With PBEsol, we obtain for the (20-1) surface of Ca2Mo2C3 [C2/m] a WF of 2.0 eV.
Calculations on the (10-13) surface of WRe2C2 [P63/mmc] with r2SCAN yield a WF of 4.8 eV.
Calculations on a GaAuMg(110) slab [P4/nmm, No. 129] with r2SCAN yield a WF of 4.2 eV.
With PBEsol, we obtain for an AlBe2Ir(331) slab [Fm-3m, No. 225] a WF of 4.6 eV.